DFT results

When CsGdCdSe₃ in Cmcm is calculated with r²SCAN with the gap of HSE06, with independent particles, the 193 nm k value of the film is 1.54 and the refractive index n of the film at 193 nm is 2.12. We ran r²SCAN, with independent particles on SrNi₂P₄ in Fddd and found that its 193 nm k value of the film is 1.82 and its refractive index n of the film at 193 nm is 1.97. When Pa₃Ru₉B₂ in P3̄m1 is calculated with r²SCAN, with independent particles, the 193 nm k value of the film is 2.72 and the refractive index n of the film at 193 nm is 1.57. We ran r²SCAN, with independent particles on HfNb₂Mo in Immm and found that its 193 nm k value of the film is 2.72, its refractive index n of the film at 193 nm is 1.15 and its thickness needed to block 193 nm light to OD 3 is 40 nm. When CoPdSn₄ in P4/mmm is calculated with r²SCAN, with independent particles, the 193 nm k value of the film is 2.27, the refractive index n of the film at 193 nm is 1.01 and the thickness needed to block 193 nm light to OD 3 is 50 nm. When CdI2-type titanium ditelluride is calculated with r²SCAN+D4, with independent particles, the 193 nm k value of the film is 0.99 and the refractive index n of the film at 193 nm is 1.59. We ran r²SCAN, with independent particles on Co₂₁B₆Sb₂ in Fm3̄m and found that its 193 nm k value of the film is 1.97 and its refractive index n of the film at 193 nm is 1.84. When Mg3Pd4Bi in R-3m is calculated with r²SCAN, with independent particles, the 193 nm k value of the film is 1.45 and the refractive index n of the film at 193 nm is 1.28. We ran r²SCAN+rVV10, with independent particles on La₃GdO in Pm3̄m and found that its 193 nm k value of the film is 1.26 and its refractive index n of the film at 193 nm is 1.03. When half-Heusler MgNiSb is calculated with r²SCAN+rVV10, with independent particles, the 193 nm k value of the film is 2.64 and the refractive index n of the film at 193 nm is 1.47. We ran r²SCAN with the gap of HSE06, with independent particles on MgCd₂Te₃ in Cmc2₁ and found that its 193 nm k value of the film is 2.24 and its refractive index n of the film at 193 nm is 1.85. When Th3SiBi2 in Fddd is calculated with r²SCAN, with independent particles, the 193 nm k value of the film is 2.60, the refractive index n of the film at 193 nm is 1.09 and the thickness needed to block 193 nm light to OD 3 is 43 nm. We ran r²SCAN, with independent particles on LiZrIn₆ in P4/mmm and found that its 193 nm k value of the film is 2.13 and its refractive index n of the film at 193 nm is 0.41. When Ba₃Sn₄Bi in I4/mcm is calculated with r²SCAN+rVV10, with independent particles, the 193 nm k value of the film is 1.81, the refractive index n of the film at 193 nm is 0.89 and the thickness needed to block 193 nm light to OD 3 is 63 nm. We ran r²SCAN, with independent particles on Cu₅Au₆In in P2/m and found that its 193 nm k value of the film is 1.53 and its refractive index n of the film at 193 nm is 1.45. We ran r²SCAN, with independent particles on Zr₄AlN₂ in Cmcm and found that its 193 nm k value of the film is 1.95, its refractive index n of the film at 193 nm is 1.92 and its thickness needed to block 193 nm light to OD 3 is 54 nm. When Sr6In2N in Fm-3m is calculated with r²SCAN, with independent particles, the 193 nm k value of the film is 1.07 and the refractive index n of the film at 193 nm is 0.84. When Ag₂MgSiSe₄ in Pc is calculated with r²SCAN+rVV10 with the gap of HSE06, with independent particles, the 193 nm k value of the film is 1.41 and the refractive index n of the film at 193 nm is 2.42. We ran r²SCAN, with independent particles on bcc iron in Im3̄m and found that its 193 nm k value of the film is 1.61 and its refractive index n of the film at 193 nm is 0.81. We ran r²SCAN with the gap of HSE06, with independent particles on Bi2GeS4 in R-3m and found that its 193 nm k value of the film is 1.93 and its refractive index n of the film at 193 nm is 0.98. We ran r²SCAN, with independent particles on CaNiSn3 in I4mm and found that its 193 nm k value of the film is 2.10, its refractive index n of the film at 193 nm is 0.84 and its thickness needed to block 193 nm light to OD 3 is 54 nm. When BiIn₄Te₃ in I4/mmm is calculated with r²SCAN, with independent particles, the 193 nm k value of the film is 1.77 and the refractive index n of the film at 193 nm is 1.21. We ran r²SCAN, with independent particles on D022 titanium trialuminide in I4/mmm and found that its 193 nm k value of the film is 3.15, its refractive index n of the film at 193 nm is 0.78 and its thickness needed to block 193 nm light to OD 3 is 35 nm. We ran r²SCAN+rVV10, with independent particles on Ba₂InO in Cmcm and found that its 193 nm k value of the film is 0.96, its refractive index n of the film at 193 nm is 1.13 and its thickness needed to block 193 nm light to OD 3 is 114 nm. When Cs₂Au₄Cd₅ in Fmmm is calculated with r²SCAN, with independent particles, the 193 nm k value of the film is 0.88 and the refractive index n of the film at 193 nm is 0.93. When distrontium rhodate in I4₁/acd is calculated with r²SCAN, with independent particles, the 193 nm k value of the film is 1.08, the refractive index n of the film at 193 nm is 1.47 and the thickness needed to block 193 nm light to OD 3 is 101 nm. When Sr₂PrSbO₆ in P2₁/c is calculated with r²SCAN with the gap of HSE06, with independent particles, the 193 nm k value of the film is 0.27 and the refractive index n of the film at 193 nm is 2.56. We ran r²SCAN+U with the gap of HSE06, with independent particles on NaV₃O₇ in Pmn2₁ and found that its 193 nm k value of the film is 0.66 and its refractive index n of the film at 193 nm is 2.61. When Gd₄SiS₃ in I4/mmm is calculated with r²SCAN, with independent particles, the 193 nm k value of the film is 1.62 and the refractive index n of the film at 193 nm is 2.08. When InSnSb in P3m1 is calculated with r²SCAN+rVV10, with independent particles, the 193 nm k value of the film is 1.98, the refractive index n of the film at 193 nm is 0.72 and the thickness needed to block 193 nm light to OD 3 is 58 nm. When CTGS in P321 is calculated with r²SCAN with the gap of HSE06, with independent particles, the 193 nm k value of the film is 0.19 and the refractive index n of the film at 193 nm is 2.28. When InAs₂Te₄ in R3̄m is calculated with r²SCAN+rVV10, with independent particles, the 193 nm k value of the film is 1.46 and the refractive index n of the film at 193 nm is 1.20.